According to r2SCAN, MgRuGa (Cmcm) (remark: doubtful) has a lattice constant b of 9.502 Å.
According to HSE06, CuMo8 (I4/mmm) has a volume per atom of 15.1 A^3/atom.
At the LDA level, Ni3AgCuGa3 (Pmm2) shows a near-Fermi-level density of states (DOS, window half-width ≈ 0.2 eV) of 0.487 states/eV per atom.
According to r2SCAN, RhSnTe (P2_1/c) has a median energy of optical transitions of 2.269 eV.